First-principles data

PBEsol gives Cd6S2Se3Te (space group P3m1, no. 156) a G_Hill of 14.68 GPa, a Young's modulus E in the Hill approximation of 40.23 GPa, a second-order elastic constant C11 of 72.03 GPa, a second-order elastic constant C12 of 44.30 GPa, a second-order elastic constant C13 of 37.52 GPa and a second-order elastic constant C33 of 82.73 GPa.

SevenNet-l3i5 (machine-learned potential) gives W3Ge2Si4 (space group C222, no. 21) a G_Hill of 65.15 GPa, a Young's modulus E in the Hill approximation of 177.6 GPa, a ν_H of 0.363, a v_L (polycrystal) of 5.394 km s⁻¹, a polycrystalline transverse sound velocity of 2.502 km s⁻¹ and a Debye temperature from elastic constants of 345.3 K.